{"formula": "reaction Ru(Me-amd)2(CO)2* → Ru(Me-amd)(CO)2* + Me-amd* on Ru(10-15) precovered with 1.8 Me-amd per nm²", "case": "1.69 nm² cell, Me-amd: N,N'-dimethylacetamidinate", "xc": "r2SCAN+rVV10//rev-vdW-DF2", "remark": "the same calculation in rev-vdW-DF2 missed its lab check on clean surfaces' barriers; the barrier may be far too high, as the path may not begin at the reactant's lowest pose; it binds differently on the clean surface", "change in transition-state energy from the clean surface, with both energies relative to the gas [eV]": 2.02}
{"formula": "surface reaction (CH3)2NNH2(ads) → N(CH3)2(ads) + NH2(ads) on (CH3)3CN-covered Mo(110) (2.9 (CH3)3CN per nm²)", "case": "1.75 nm² surface supercell", "xc": "optB88-vdW//rev-vdW-DF2", "remark": "the same calculation in rev-vdW-DF2 missed its lab check on clean surfaces' barriers; the clean surface's cell may differ in width", "change in transition-state energy from the clean surface, with both energies relative to the gas [eV]": 1.23}
{"formula": "elementary step CHC* → CH* + C* over Ir(111) in the presence of 5.8 preadsorbed N* per nm²", "case": "1.03 nm² surface supercell", "xc": "optB88-vdW//rev-vdW-DF2", "remark": "the same calculation in rev-vdW-DF2 missed its lab check on clean surfaces' barriers; the clean surface's value is doubtful", "change in transition-state energy from the clean surface, with both energies relative to the gas [eV]": 1.64}
{"formula": "the reaction HCOOH* → HCO* + OH* on Rh(111) precovered with 1.3 (Cp) per nm²", "case": "1.57 nm² cell", "xc": "rev-vdW-DF2", "remark": "this method missed its lab check on clean surfaces' barriers; the clean surface's cell may differ in width", "change in transition-state energy from the clean surface, with both energies relative to the gas [eV]": -0.18}
{"formula": "Si2Cl6* dissociation into SiCl2SiCl3* and Cl* on Si-terminated CoSi2(111) with 5.4 preadsorbed Co atoms per nm²", "case": "1.12 nm² surface supercell", "xc": "optB88-vdW//rev-vdW-DF2", "remark": "the same calculation in rev-vdW-DF2 missed its lab check on clean surfaces' barriers; the saddle is mainly another motion than the bond's breaking; it binds differently on the clean surface", "change in transition-state energy from the clean surface, with both energies relative to the gas [eV]": -1.41}
{"formula": "the reaction SiH3N(CH3)2* → N(CH3)2* + SiH3* on Si-terminated TaSi2(10-12) precovered with 15.7 F per nm²", "case": "1.53 nm² cell", "xc": "rev-vdW-DF2", "remark": "this method missed its lab check on clean surfaces' barriers; the layer has a lower arrangement that the search missed; the barrier may be too high, as the path starts above the reactants' lowest state; the surface itself rearranges; counts from the reactant's rearranged layer; the top may be too high, as its layer is in a higher form than the reactant's; the search may have missed a lower arrangement of the layer; may include a further rebuilding of the surface; only an estimate, as no saddle converged; it binds differently on the clean surface", "change in transition-state energy from the clean surface, with both energies relative to the gas [eV]": 2.60}
{"formula": "reaction SiH* → H* + Si* on Si-terminated Mo3Si(110) precovered with 8.9 C per nm²", "case": "1.35 nm² surface supercell", "xc": "r2SCAN+rVV10//rev-vdW-DF2", "remark": "the same calculation in rev-vdW-DF2 missed its lab check on clean surfaces' barriers; the barrier may be far too high, as the path may not begin at the reactant's lowest pose; the surface itself rearranges; the layer rearranges into a higher form than its reference, and a lower one may exist; may include a further rebuilding of the surface", "change in transition-state energy from the clean surface, with both energies relative to the gas [eV]": 1.24}